First-principles data

N_O defect in a-Ga-Zn-O (Ga/Zn = 1/1), at an O site originally bonded to Ga at 1.85 Å, Ga at 1.86 Å, Ga at 1.87 Å by HISS (remark: a learned potential made the glass; not checked against measurements, and a related check on crystals missed; a single hole may be bound too weakly; one site in one model) → transition level below conduction band (+1/0) 2.09 eV, transition level below conduction band (0/-1) 1.55 eV, transition level above valence band (+1/0) 1.98 eV, transition level above valence band (0/-1) 2.52 eV
N_O defect in a-Ga-Zn-O (Ga/Zn = 2/1), at an O site originally bonded to Ga at 1.82 Å, Ga at 1.95 Å, Zn at 1.98 Å by DD-PBE0 (remark: a learned potential made the glass; not checked against measurements, and a related check on crystals missed; a single hole may be bound too weakly; one site in one model) → transition level below conduction band (+1/0) 1.60 eV, transition level below conduction band (0/-1) 1.32 eV, transition level above valence band (+1/0) 2.91 eV, transition level above valence band (0/-1) 3.18 eV
ordered Sc₀.₁₂₅Al₀.₈₇₅N (Cm), substitutional Ta impurity at the Sc site (Ta_Sc), an ordered alloy by HSE06 (remark: spin-orbit coupling matters here, and is left out; less sure for a partly filled d or f shell; the host's gap may be too narrow) → transition level below conduction band (0/-1) 0.20 eV
chlorine incorporated in place of oxygen in a low-density amorphous InGaZnO₄ network (mass density 5.24 g/cm³), at an O site originally bonded to Ga at 1.86 Å, Ga at 1.90 Å, Zn at 2.03 Å, Zn at 2.27 Å by HISS (remark: a learned potential made the glass; not checked against measurements; one site in one model; one of its charges may have a lower form; the ion has left its site, so it's more like an interstitial near a neutral vacancy; it settled at another place or with other bonds; includes a lasting rearrangement of the glass; a lower form of another sort isn't counted) → transition level below conduction band (+1/-1) -0.21 eV
hydrogen interstitial defect in amorphous In-Al-Zn oxide of metal composition In:Al:Zn = 3:1:2, 154-atom sample no. 6 by r2SCAN (remark: a learned potential made the glass; not checked against measurements; the RPA puts such levels lower in energy; the trap may ionise in a larger cell) → transition level below conduction band (+1/-1, between each charge's most stable site) -0.66 eV
hydrogen interstitial defect in a-In-Ge-O, In/Ge = 5/1, 155-atom sample no. 3 by DD-PBE0 (remark: a learned potential made the glass; not checked against measurements) → transition level below conduction band (+1/-1, between each charge's most stable site, counting only the hydride at -1) -0.78 eV, transition level below conduction band (+1/-1, between each charge's most stable site) -0.37 eV
O₂ interstitial in amorphous Ga-Zn oxide with a cation ratio of Ga:Zn = 5:1, at a site beside a void where it rests at charge 0 as a triplet O2 molecule, with O bonded to no metal, and O bonded to no metal by r2SCAN (remark: a learned potential made the glass; not checked against measurements, and a related check on crystals missed; one site in one model) → transition level below conduction band (0/-2) 0.62 eV, transition level below conduction band (0/-1) 0.59 eV, transition level below conduction band (-1/-2) 0.64 eV
hydrogen interstitial defect in a-In-Hf-O, In/Hf = 5/1, 155-atom sample no. 3 by HSE06 (relaxed in HSE06) (remark: a learned potential made the glass; not checked against measurements; the RPA puts such levels lower in energy) → transition level below conduction band (+1/-1, between each charge's most stable site, counting only the hydride at -1) -0.79 eV, transition level below conduction band (+1/-1, between each charge's most stable site) -0.64 eV
oxygen vacancy in amorphous mixed In–Ta oxide, metal ratio In:Ta = 5:1, mean over sites by HSE06 (relaxed in HSE06) (remark: a learned potential made the glass; not checked against measurements; the RPA puts such levels lower in energy; single trapped electrons weren't searched, and may be lower in hybrids; some of its traps are shallow in r2SCAN, and may ionise in a larger cell; at some sites another trap is over 1 eV lower) → transition level below conduction band (+2/0) -0.33 eV, transition level below conduction band (+2/0, after any downhill hop at each charge) -0.36 eV
2H-MoS₂ (P6₃/mmc), substitutional La impurity at the Mo site (La_Mo) by DD-RSH-CAM (remark: not converged with the cell's size; less sure for a partly filled d or f shell; the carriers may be the host's own; this method missed its lab check) → transition level below conduction band (-1/-2) 0.70 eV
hydrogen interstitial defect in amorphous In-Sn-Zn oxide of metal composition In:Sn:Zn = 4:1:1, mean over sites by DD-PBE0 (remark: a learned potential made the glass; not checked against measurements) → transition level below conduction band (+1/-1, counting only the hydride at -1) -1.07 eV
oxygen vacancy in amorphous In–Hf–Zn–O (In:Hf:Zn = 3:1:2), mean over 3 sites with 2 In + 2 Hf around the O site by HSE06 (remark: a learned potential made the glass; not checked against measurements; the RPA puts such levels lower in energy; some of its traps are shallow in r2SCAN, and may ionise in a larger cell; leaves out sites that trap nothing; at some sites another trap is over 1 eV lower) → transition level below conduction band (+2/0, after any downhill hop at each charge) -0.54 eV
oxygen vacancy in amorphous In–Ga–Zn–O (In:Ga:Zn = 1:4:1), mean over sites by HSE06 (remark: a learned potential made the glass; not checked against measurements; the RPA puts such levels lower in energy; some of its traps are shallow in r2SCAN, and may ionise in a larger cell) → transition level below conduction band (+2/0) 0.17 eV
Au on Mo's site in free-standing monolayer 2H-MoSe2 by rev-vdW-DF2 (remark: such values missed their lab check) → transition level below conduction band (0/-1) 0.58 eV, transition level below conduction band (-1/-2) -0.44 eV
interstitial H in amorphous SnO2, mean over samples by HSE06 (remark: a learned potential made the glass; not checked against measurements; the RPA puts such levels lower in energy; some of its traps are shallow in r2SCAN, and may ionise in a larger cell) → transition level below conduction band (+1/-1, between each charge's most stable site) -0.65 eV
interstitial O in amorphous In2O3, at a site where it rests at charge 0 as a peroxide ion, with O bonded to In at 2.16 Å, In at 2.22 Å, and O bonded to In at 2.11 Å, In at 2.33 Å, In at 2.53 Å by HSE06 (relaxed in HSE06) (remark: a learned potential made the glass; not checked against measurements, and a related check on crystals missed; one site in one model) → transition level below conduction band (0/-1) 0.40 eV, transition level below conduction band (-1/-2) 1.01 eV, transition level above valence band (0/-2) 1.37 eV, transition level above valence band (0/-1) 1.67 eV, transition level above valence band (-1/-2) 1.07 eV